[r²SCAN] NaAuIn2 (No. 63): volume-normalized absorption cross section of a small nanosphere in water (400–700 nm) = 16 μm²/μm³, volume-normalized absorption cross section of a small nanosphere in water (700–1350 nm) = 4.6 μm²/μm³
[r²SCAN] Ca2Mg5Ag4 (No. 69): nearest-neighbour bond length d(Mg–Ag) = 2.75 Å, Mg–Mg nearest-neighbor distance = 2.86 Å, nearest-neighbour bond length d(Ca–Ag) = 3.35 Å
[r²SCAN] PbGe(PO4)2 (C2/m): electron occupation of the 6s subshell per lead atom = 2.0, band center ε_6s − E_VBM of occupied Pb states = -4.80 eV, electron occupation of the 6p subshell per lead atom = 0.7, band center ε_6p − E_VBM of occupied Pb states = -3.31 eV, electron occupation of the 4s subshell per germanium atom = 0.6, band center ε_4s − E_VBM of occupied Ge states = -9.73 eV
[r²SCAN] Ca2Pd4GaSn3 (P-4m2): shear modulus G = 14.8 GPa, tensile modulus = 42.0 GPa, negative ratio of transverse to axial strain = 0.42, mass density = 7.22 g/cm^3, K = 77.4 GPa, universal anisotropy index A^U = 1.9
[r2SCAN+rVV10] Cs2CeSm2S6 (C2/m) (remark: 4f levels left out): E_hull = 25 meV/atom, mass density = 4.21 g/cm^3
[r2SCAN+U+rVV10] Tl2SrFeBr6 (No. 2): electron m* at 8° relative to [111] = 16 m_0, electron m* at 6° relative to [11−1] = 30 m_0
[r²SCAN] RaFe2S4 (No. 87): cell volume per atom = 23.7 Å^3/atom
[r²SCAN] La2Pd8B (No. 38): ε2^inter(0.5 eV) = 41, ε2^inter(0.75 eV) = 38, ε2^inter(1 eV) = 34, ε2^inter(1.25 eV) = 28, ε2^inter(1.5 eV) = 26, ε2^inter(2 eV) = 22
[r²SCAN] Cu8Ge2As (No. 71): heat of formation = 0.07 eV/atom
[r²SCAN] SrNi6Cu6 (No. 71): width of the photon-energy range with hyperbolic dispersion = 0.00 eV, mean imaginary part of the interband dielectric function from 800 to 2500 nm = 41
[r²SCAN] Mg2ZrPt (No. 63): ε2^inter(3 eV) = 11, ε2^inter(5 eV) = 7.6
[r2SCAN+rVV10] C15H18N2O4S (No. 2): average net Bader charge per C atom = 0.39 e, average net Bader charge per H atom = 0.07 e, average net Bader charge per O atom = -1.19 e, average net Bader charge per N atom = -1.32 e, average net Bader charge per S atom = 0.33 e